Calculated properties

PBEsol predicts that ScPtAl (Pnma, no. 62) has a near-Fermi-level density of states (DOS, window half-width ≈ 0.4 eV) of 0.526 states/eV per atom, a VRH shear modulus G of 35.21 GPa, an isotropic Young's modulus in the Voigt–Reuss–Hill (VRH) scheme of 97.15 GPa, a Voigt-Reuss-Hill Poisson ratio ν$_{VRH}$ of 0.380, an aggregate compressional wave velocity V$_P$ of 4.591 km/s and a speed of sound (shear waves, polycrystal) of 2.022 km/s.
PBEsol gives neutral Sc$_{Ir}$ in ScIrNiIn (F-43m, no. 216) (32-atom supercell) a near-Fermi-level density of states (DOS, window half-width ≈ 0.4 eV) of 0.631 states/eV per atom.
SG4 predicts that L12 Ni$_3$Ge (Pm-3m, no. 221) has a near-Fermi-level density of states (DOS, window half-width ≈ 0.4 eV) of 0.697 states/eV per atom.
r2SCAN+rVV10 gives neutral V$_{Te}$ in a sheet of Ni$_2$TeSe$_3$ (36-atom supercell) a near-Fermi-level density of states (DOS, window half-width ≈ 0.4 eV) of 0.367 states/eV per atom.